When a dilute Ga impurity in trigonal Co2AlSi2 [P-3m1] is calculated with DFT-r2SCAN, the heat of solution of Ga is 0.30 eV, the heat of solution of Ga at saturation is 0.30 eV and the change of volume by one atom of Ga is 0.5 Å³.

When a dilute Ga impurity in monoclinic FeCo6 [C2/m] is calculated with DFT-r2SCAN, the heat of solution of Ga is -0.31 eV, the heat of solution of Ga at saturation is 0.31 eV and the change of volume by one atom of Ga is 1.6 Å³.

When a dilute Ga impurity in hexagonal Ru2B3 [P63/mmc] is calculated with DFT-r2SCAN, the heat of solution of Ga is 1.74 eV, the heat of solution of Ga at saturation is 2.22 eV, the change of volume by one atom of Ga is 10.1 Å³ and the binding energy of Ga with a vacancy is 0.07 eV.

When a dilute Ga impurity in monoclinic iron germanide is calculated with DFT-r2SCAN, the heat of solution of Ga is -0.36 eV, the heat of solution of Ga at saturation is -0.15 eV and the change of volume by one atom of Ga is -0.5 Å³.

When a dilute Ga impurity in rhombohedral Fe2Ir3 [R-3m] is calculated with DFT-r2SCAN, the heat of solution of Ga is -0.71 eV, the heat of solution of Ga at saturation is 0.26 eV and the change of volume by one atom of Ga is 1.6 Å³.

We ran DFT-r2SCAN on a dilute Ga impurity in orthorhombic palladium monosilicide and found that its heat of solution of Ga is -0.46 eV, its heat of solution of Ga at saturation is -0.18 eV and its change of volume by one atom of Ga is 1.0 Å³.